| formula | system | functional | remark | solute-induced increase in specific grain boundary resistance [fΩ m²] | AR [fΩ m²] | average electron reflection coefficient [%] | Landauer conductance per unit area [×10¹⁵ S/m²] |
|---|---|---|---|---|---|---|---|
| O at a symmetric tilt GB (Σ11, GB plane (113), rotation axis [1-10]) in Mo (bcc) | interstitial site, solute coverage 3.04 atoms/nm² | PBEsol + Landauer transport | the same calculation in r2SCAN missed its lab check on pure metals' clean boundaries; may not be converged | 0.199 | 1.02 | 56.1 | 0.5522 |